Task: estimate the HSE result for a gold-for-palladium substitution in Pd2B [No. 58] (site fraction 1/16).
Answer: DOS within ~0.4 eV of EF 0.209 states/eV per atom

Task: estimate the r²SCAN result for a neutral Sr interstitial in NaSrLaBr6 [P3] (27-atom cell).
Answer: computed maximum gap around the Fermi energy 3.682 eV and computed electronic gap between occupied and empty levels 0.049 eV

Task: estimate the r²SCAN result for ZnCd5O6 [P31m].
Answer: cell volume per atom 15.4 Å^3/atom

Task: estimate the r²SCAN result for Y3Ge2Si2 [No. 12].
Answer: minimum nearest-neighbour distance 2.395 angstrom

Task: estimate the HSEsol result for Mn2Fe3Pd3Ni2 [P4mm] (remark: not the ground state).
Answer: total magnetic moment per atom 2.09 Bohr magnetons per atom

Task: estimate the HSE result for Ir3Rh5Sn4 [Pm].
Answer: cell volume per atom 15.6 Å^3/atom

Q: What does r2SCAN+rVV10 give for a tungsten-for-tantalum substitution in A15 Ta3Au [No. 223] (site fraction 1/24)?
A: The DOS within ~0.4 eV of EF is 1.051 states/eV per atom.

Q: What does HSE give for Pt2Sn [No. 139]?
A: The DOS within ~0.4 eV of EF is 0.290 states/eV per atom.

Q: What does r2SCAN+SOC give for the SnSi3C (11-20) surface [No. 160] (5.5 Å slab)?
A: The electron work function is 4.61 eV.

Task: estimate the DFT-LDA result for a neutral missing germanium atom (9-fold site) in Ca3Pt2Ge3 [No. 11] (32-atom supercell, referenced to the pure elements) (remark: doubtful: it includes the strain energy of another functional's geometry).
Answer: E_form 2.20 eV

Q: What does r2SCAN+rVV10 give for Fe2Ni5 [No. 15]?
A: The total magnetic moment per atom is 1.37 Bohr magnetons per atom.

Q: What does DFT-LDA give for the (100) surface of BaCoRhGe2 [I-4m2] (8.1 Å film) (remark: doubtful: it includes the strain energy of another functional's geometry)?
A: The γ_surf is 1.24 J/m2.

Q: What does vdW-DF-cx give for V4Mo5 [I4/mmm]?
A: The DOS within ~0.2 eV of EF is 0.653 states/eV per atom.

Task: estimate the PET-OMAD-S (machine-learned potential) result for Hf4CuAg3Ge8 [No. 121].
Answer: shear sound speed (polycrystalline) 2.383 km s⁻¹ and Debye temperature ΘD from the average sound velocity 308.1 K

Task: estimate the vdW-DF2 result for the Y2Sc4Sn3O2 (101) surface [No. 139] (12.8 Å slab).
Answer: electron work function 3.39 eV

Task: estimate the HSE result for a (110) slab of Y3Zn2Ga (thickness ≈ 8 Å, Al substituted for the outermost Ga).
Answer: DOS within ~0.2 eV of EF 0.595 states/eV per atom